r²SCAN+rVV10 run on Pt(111) contact to single-layer TiS3 finished: unrelaxed work of separation = 1.42 J/m², spacing = 2.30 Å, work function of the contact = 5.80 eV, change of vacuum level on adding the sheet = -0.858 eV
r²SCAN+rVV10 with HSE06 band edges run on sulvanite-type Cu3TaTe4(110)/cubic TiNiSn(110) finished: valence offset (film less substrate) = -0.208 eV, conduction offset (film less substrate) = 0.830 eV
r²SCAN+rVV10 with HSE06 band edges run on cubic Li2S(110)/tetragonal PbTiO3(100) finished: valence offset (film less substrate) = 0.612 eV, conduction offset (film less substrate) = 2.08 eV
r²SCAN+rVV10 run on hexagonal InGaO3(0001) covered by hexagonal Co(0001) (remark: this method failed a lab check: work of separation) finished: work of separation = 1.23 J/m²